formula  space group  functional  result  experiment
Tl₂Co(SO₄)₂·6H₂O  P2₁/c  r²SCAN+U shifted to the HSE06 gap  n(589 nm) at 51° from c 1.65; b-axis refractive index at 589 nm 1.66; refractive index at 589 nm in a direction 35° from the a axis 1.66  refractive index = 1.6238 (at 589 nm, greatest principal value)
ScNpZrO6  P42nm  r²SCAN shifted to the HSE06 gap  ordinary refractive index at 589 nm 2.05; refractive index along the c axis at 589 nm 2.21  -
Ba₂Sb₃  P2₁/c  r²SCAN+rVV10 shifted to the HSE06 gap  b-axis refractive index at 589 nm 3.38; refractive index at 589 nm in a direction 15° from the a axis 3.51; n(589 nm) at 16° from c 3.93  -
Zn₂ScAsO₆  C2/c  r²SCAN shifted to the HSE06 gap  RI at 589 nm (almost normal to the bc plane) 1.92; b-axis refractive index at 589 nm 2.00; n(589 nm) at 3° from c 2.00  -
SmV₂O₆(IO₃)  Pbcm  r²SCAN shifted to the HSE06 gap  refractive index for 589 nm light polarised parallel to the a-axis 2.17; b-axis refractive index at 589 nm 2.21; refractive index along the c axis at 589 nm 2.13  -
ZnVAsO₆  P3̄1c  r²SCAN shifted to the HSE06 gap  ordinary refractive index at 589 nm 2.66; refractive index along the c axis at 589 nm 2.44  -
K₃CaHP₂O₈  C2/m  r²SCAN shifted to the HSE06 gap  n(589 nm) at 9° from c 1.57; b-axis refractive index at 589 nm 1.58; RI at 589 nm (almost normal to the bc plane) 1.60  K3CaHP2O8 (phase not stated): refractive index = 1.55 (at 589 nm, middle principal value)
K₂PaU₂S₆  C2/m  r²SCAN+rVV10 shifted to the HSE06 gap  b-axis refractive index at 589 nm 1.82; refractive index at 589 nm in a direction 6° from the a axis 1.90; index of refraction at 589 nm almost perpendicular to the ab-plane 2.21  -
CsNbMoO₆  P3  r²SCAN shifted to the HSE06 gap  ordinary refractive index at 589 nm 2.10; refractive index along the c axis at 589 nm 1.86  -
Cs₃BaCa₂Cl₉  P3̄m1  r²SCAN+rVV10 shifted to the HSE06 gap  ordinary refractive index at 589 nm 1.65; refractive index along the c axis at 589 nm 1.66  -
K₂CeSi₃O₉  P6₃/m  r²SCAN shifted to the HSE06 gap  ordinary refractive index at 589 nm 1.66; refractive index along the c axis at 589 nm 1.70  -
Sr₅Mo₂N₇  P1̄  r²SCAN shifted to the HSE06 gap  index of refraction at 589 nm almost perpendicular to the ab-plane 2.47; refractive index at 589 nm in a direction 31° from the a axis 2.53; refractive index n at 32° from [010] (λ = 589 nm) 2.68  -
C₂₀H₁₀Cl₂N₂O₂  P1̄  r²SCAN+rVV10 shifted to the HSE06 gap  refractive index at 589 nm in a direction 29° from the a axis 1.61; n(589 nm) at 20° from c 2.71; refractive index n at 37° from [010] (λ = 589 nm) 3.05  -
Li₆V₅O₁₂  P1  r²SCAN+U shifted to the HSE06 gap  n(589 nm) at 46° from c 1.97; n(589 nm) at 45° from c 2.43; refractive index at 589 nm in a direction 27° from the a axis 3.09  -
YInTe₂  Pmmn  r²SCAN+rVV10 shifted to the HSE06 gap  refractive index for 589 nm light polarised parallel to the a-axis 4.36; b-axis refractive index at 589 nm 5.08; refractive index along the c axis at 589 nm 4.43  -
InGaTiF₆  C2  r²SCAN+U shifted to the HSE06 gap  n(589 nm) at 38° from c 1.85; b-axis refractive index at 589 nm 1.87; refractive index at 589 nm in a direction 46° from the a axis 1.94  -
Mg₂Te₃  C2/c  r²SCAN+rVV10 shifted to the HSE06 gap  n(589 nm) at 25° from c 2.93; refractive index at 589 nm in a direction 38° from the a axis 4.52; b-axis refractive index at 589 nm 4.98  -
CaCr₂Se₄  P2/m  r²SCAN shifted to the HSE06 gap  n(589 nm) at 46° from c 2.91; b-axis refractive index at 589 nm 3.26; refractive index at 589 nm in a direction 28° from the a axis 3.56  -
C₈H₅ClN₂O  P2₁/c  r²SCAN+rVV10 shifted to the HSE06 gap  refractive index at 589 nm in a direction 8° from the a axis 1.88; b-axis refractive index at 589 nm 2.11; index of refraction at 589 nm almost perpendicular to the ab-plane 2.19  -
ScH2Cl3  P63/mmc  r²SCAN+rVV10 shifted to the HSE06 gap  ordinary refractive index at 589 nm 1.70; refractive index along the c axis at 589 nm 1.82  -
Cs₃K₃CdCl₈  R3̄m  r²SCAN+rVV10 shifted to the HSE06 gap  ordinary refractive index at 589 nm 1.59; refractive index along the c axis at 589 nm 1.60  -
K₃Pm₂TbS₆  C2/m  r²SCAN+rVV10 shifted to the HSE06 gap  refractive index along c* at a wavelength of 589 nm 2.18; refractive index for 589 nm light polarised parallel to the a-axis 2.32; b-axis refractive index at 589 nm 2.32  -
BaSm₂O₄  Pnma  r²SCAN shifted to the HSE06 gap  refractive index for 589 nm light polarised parallel to the a-axis 2.00; b-axis refractive index at 589 nm 2.03; refractive index along the c axis at 589 nm 2.01  -
K4TcO4  C2/m  r²SCAN shifted to the HSE06 gap  refractive index at 589 nm in a direction 26° from the a axis 1.78; b-axis refractive index at 589 nm 1.97; n(589 nm) at 43° from c 2.07  -
HgHF₃  P2₁/c  r²SCAN shifted to the HSE06 gap  RI at 589 nm (almost normal to the bc plane) 1.59; b-axis refractive index at 589 nm 1.63; n(589 nm) at 9° from c 1.72  -
CaZnO₂  Pna2₁  r²SCAN shifted to the HSE06 gap  refractive index for 589 nm light polarised parallel to the a-axis 1.88; b-axis refractive index at 589 nm 1.85; refractive index along the c axis at 589 nm 1.84  -
ZnInAlTe₄  I4̄  r²SCAN+rVV10 shifted to the HSE06 gap  ordinary refractive index at 589 nm 3.23; refractive index along the c axis at 589 nm 3.29  -
Mg(OH)Cl  P6₃mc  r²SCAN+rVV10 shifted to the HSE06 gap  ordinary refractive index at 589 nm 1.70; refractive index along the c axis at 589 nm 1.72  -
K₂CeAcO₄  P2/m  r²SCAN+U shifted to the HSE06 gap  refractive index along c* at a wavelength of 589 nm 1.80; b-axis refractive index at 589 nm 1.88; refractive index for 589 nm light polarised parallel to the a-axis 1.89  -
LaGaIrO6  P-31c  r²SCAN shifted to the HSE06 gap  ordinary refractive index at 589 nm 3.42; refractive index along the c axis at 589 nm 2.83  -
C₁₆H₄₈Si₈  P1̄  r²SCAN+rVV10 shifted to the HSE06 gap  refractive index n at 30° from [010] (λ = 589 nm) 1.74; refractive index at 589 nm in a direction 11° from the a axis 1.75; n(589 nm) at 38° from c 1.81  -
glaserite-type K₃YV₂O₈  -  r²SCAN shifted to the HSE06 gap  ordinary refractive index at 589 nm 1.83; refractive index along the c axis at 589 nm 1.91  -